| Formula | Functional | Remark | Result |
|---|---|---|---|
| diffusion of sulfur atoms along the Σ9 coincidence-site-lattice symmetric tilt boundary (221)[1-10] in fcc silver | RPBE | the same calculation in r2SCAN missed its lab check | Q ∥ [1-10] (incl. any defect formation) 0.40 eV; Q ∥ [11-4] (incl. any defect formation) 0.74 eV |
| N diffusion in bulk hcp Ru | r2SCAN meta-GGA | this method missed its lab check | sum of migration energy and any defect formation energy 1.01 eV |